Simulation summary

Compound	System	Method	Remark	Result
amorphous In-Ga-Zn-O (In:Ga:Zn = 3:2:1)	In atom (with a share of the trapped electrons; neighbours O at 2.12, 2.12, 2.17 and 2.45 Å; nearest metal In at 2.90 Å; 1.69 Å from the defect) at an O vacancy with one H 2.8 Å away (charge -1; as H on metal; the missing O was bonded to 4 In; the metals nearest to the vacant site are In at 1.7 Å, In at 2.0 Å, In at 2.2 Å, In at 2.4 Å and Ga at 3.4 Å)	r²SCAN ΔSCF	not checked against measurements; a learned potential made the glass; it may ionize in a larger cell; metals trap two of the electrons, and in HSE06 such forms are almost never as stable as charge +1; without the cell's charged background, about 0.2 eV higher per unit of positive charge	In 3d core-level binding energy shift relative to the In average in the defect-free film -0.68 eV
indium zinc oxide (amorphous, 1 In per 2 Zn)	In atom (with a share of the trapped electrons; neighbours O at 2.17, 2.20, 2.23, 2.24 and 2.24 Å; nearest metal Zn at 3.17 Å; 2.1 Å from the defect) at an O vacancy (charge 0; the missing O was bonded to 2 In and 2 Zn; nearest metals Zn at 1.7 Å, In at 2.1 Å, In at 2.1 Å, Zn at 2.7 Å and Zn at 3.3 Å)	HSE06 ΔSCF on r²SCAN geometries	not checked against measurements; a learned potential made the glass; it may ionize in a larger cell	In 3d core-level binding energy shift relative to the In average in the defect-free film -0.11 eV
amorphous In-Zn oxide (In:Zn = 5:1)	In atom (neighbours O at 2.06, 2.06, 2.17 and 2.17 Å; H at 1.87 Å; nearest metal Zn at 3.07 Å; 1.87 Å from the defect) at interstitial H (charge -1; as H on metal; nearest metals In at 1.9 Å, In at 2.0 Å, In at 2.8 Å, Zn at 3.0 Å and In at 3.2 Å)	r²SCAN ΔSCF	not checked against measurements; a learned potential made the glass; usually not the lowest form at this charge; includes a lasting rearrangement of the glass; without the cell's charged background, about 0.2 eV higher per unit of positive charge	In 3d core-level binding energy shift relative to the In average in the defect-free film -0.24 eV
indium gallium oxide (amorphous, 3 In per 1 Ga)	In atom (neighbours O at 2.04, 2.07, 2.09, 2.26 and 2.29 Å; nearest metal Ga at 3.09 Å; 2.31 Å from the defect) at an O vacancy (charge +2; the missing O was bonded to 2 In and 2 Ga; nearest metals Ga at 2.3 Å, In at 2.3 Å, Ga at 2.4 Å, In at 2.6 Å and Ga at 3.4 Å)	r²SCAN ΔSCF	not checked against measurements; a learned potential made the glass; includes a lasting rearrangement of the glass; without the cell's charged background, about 0.2 eV higher per unit of positive charge	In 3d core-level binding energy shift relative to the In average in the defect-free film 0.38 eV
In2O3 with an amorphous structure	In atom (neighbours O at 2.15, 2.18, 2.24 and 2.25 Å; H at 1.74 Å; nearest metal In at 3.18 Å; 1.74 Å from the defect) at two interstitial H from a split H2 (charge 0; as one H on metal and a hydroxyl; the metals nearest to either H are In at 1.7 Å, In at 2.7 Å, In at 2.8 Å, In at 2.9 Å and In at 3.2 Å)	HSE06 ΔSCF on r²SCAN geometries	not checked against measurements; a learned potential made the glass; includes a lasting rearrangement of the glass	In 3d core-level binding energy shift relative to the In average in the defect-free film 0.14 eV
indium zinc oxide (amorphous, 2 In per 1 Zn)	In atom (with a share of the trapped electrons; neighbours O at 2.07, 2.11 and 2.15 Å; nearest metal In at 2.94 Å; 3.76 Å from the defect) at an O vacancy holding one H (charge -1; as H on metal; the missing O was bonded to 3 In and 1 Zn; nearest metals In at 1.8 Å, In at 2.3 Å, Zn at 2.7 Å, In at 3.7 Å and In at 3.8 Å)	LAK ΔSCF on r²SCAN geometries	not checked against measurements; a learned potential made the glass; it may ionize in a larger cell; metals trap two of the electrons, and in HSE06 such forms are almost never as stable as charge +1; without the cell's charged background, about 0.2 eV higher per unit of positive charge	In 3d core-level binding energy shift relative to the In average in the defect-free film -0.65 eV
amorphous In-Ga oxide (In:Ga = 1:1)	metal with a share of the trapped electrons at an O vacancy holding one H (charge -1; with two electrons trapped on metals)	LAK ΔSCF on r²SCAN geometries	not checked against measurements; a learned potential made the glass; without the cell's charged background, about 0.2 eV higher per unit of positive charge; some sites may ionize in a larger cell; some sites aren't minima in HSE06; some sites include a lasting rearrangement of the glass; most sites are probably less stable than at charge +1	min. ΔBE(In 3d) (36 In sites, vs. mean In BE of the defect-free film) -1.10 eV; Eb(In 3d, highest of 36 In sites) − Eb(In 3d, defect-free film mean) 0.19 eV; avg. ΔBE(In 3d) (3 sites bonded to 2 O, vs. mean In BE of the defect-free film) -0.66 eV; avg. ΔBE(In 3d) (9 sites bonded to 3 O, vs. mean In BE of the defect-free film) -0.30 eV; avg. ΔBE(In 3d) (13 sites bonded to 4 O, vs. mean In BE of the defect-free film) -0.54 eV; avg. ΔBE(In 3d) (8 sites bonded to 5 O, vs. mean In BE of the defect-free film) -0.52 eV
indium gallium oxide (amorphous, 2 In per 1 Ga)	In atom (with a share of the trapped electrons; neighbours O at 2.16, 2.19, 2.20 and 2.30 Å; nearest metal In at 2.77 Å; 4.82 Å from the defect) at interstitial H (charge -1; as a hydroxyl; nearest metals In at 2.4 Å, In at 2.5 Å, In at 2.5 Å, In at 2.6 Å and Ga at 3.0 Å)	HSE06 ΔSCF on r²SCAN geometries	not checked against measurements; a learned potential made the glass; metals trap two of the electrons, and in HSE06 such forms are almost never as stable as charge +1; includes a lasting rearrangement of the glass; without the cell's charged background, about 0.2 eV higher per unit of positive charge	In 3d core-level binding energy shift relative to the In average in the defect-free film -0.17 eV
amorphous In-Ga-Zn-O (In:Ga:Zn = 10:1:1)	In atom (with a share of the trapped electrons; neighbours O at 2.08, 2.17 and 2.19 Å; nearest metal In at 2.93 Å; 2.66 Å from the defect) at interstitial H (charge -1; as a hydroxyl; nearest metals In at 2.6 Å, In at 2.6 Å, In at 2.7 Å, In at 2.8 Å and In at 3.1 Å)	r²SCAN ΔSCF	not checked against measurements; a learned potential made the glass; it may ionize in a larger cell; metals trap two of the electrons, and in HSE06 such forms are almost never as stable as charge +1; without the cell's charged background, about 0.2 eV higher per unit of positive charge	In 3d core-level binding energy shift relative to the In average in the defect-free film -0.13 eV
amorphous In-Ga-Zn oxide (In:Ga:Zn = 2:3:1)	In atom (neighbours O at 2.13, 2.14, 2.16, 2.19, 2.19 and 2.62 Å; nearest metal Ga at 3.04 Å; 1.94 Å from the defect) at an O vacancy (charge +2; the missing O was bonded to 1 In and 2 Ga; nearest metals In at 1.9 Å, Ga at 2.5 Å, Ga at 2.6 Å, Ga at 3.0 Å and Ga at 3.3 Å)	HSE06 ΔSCF on r²SCAN geometries	not checked against measurements; a learned potential made the glass; without the cell's charged background, about 0.2 eV higher per unit of positive charge	In 3d core-level binding energy shift relative to the In average in the defect-free film 0.52 eV
a-InGaZnO4 model prepared by cooling at 3 K/ps	In atom (with a share of the trapped electrons; neighbours O at 2.18, 2.29, 2.35 and 2.51 Å; nearest metal Zn at 2.63 Å; 2.6 Å from the defect) at interstitial H (charge -1; as a hydroxyl; nearest metals Zn at 2.5 Å, In at 2.5 Å, Zn at 2.5 Å, In at 2.6 Å and Zn at 2.6 Å)	r²SCAN ΔSCF	not checked against measurements; a learned potential made the glass; it may ionize in a larger cell; metals trap two of the electrons, and in HSE06 such forms are almost never as stable as charge +1; includes a lasting rearrangement of the glass; without the cell's charged background, about 0.2 eV higher per unit of positive charge	In 3d core-level binding energy shift relative to the In average in the defect-free film -0.37 eV
amorphous In-Ga-Zn-O (In:Ga:Zn = 5:1:3)	In atom (with a share of the trapped electrons; neighbours O at 2.17, 2.20, 2.25 and 2.36 Å; nearest metal Ga at 2.66 Å; 4.73 Å from the defect) at an O vacancy holding one H (charge -1; as H on metal; the missing O was bonded to 1 In, 1 Ga and 1 Zn; nearest metals Zn at 1.5 Å, In at 2.1 Å, Ga at 2.5 Å, Zn at 3.3 Å and Zn at 3.4 Å)	LAK ΔSCF on r²SCAN geometries	not checked against measurements; a learned potential made the glass; it may ionize in a larger cell; metals trap two of the electrons, and in HSE06 such forms are almost never as stable as charge +1; without the cell's charged background, about 0.2 eV higher per unit of positive charge	In 3d core-level binding energy shift relative to the In average in the defect-free film -0.38 eV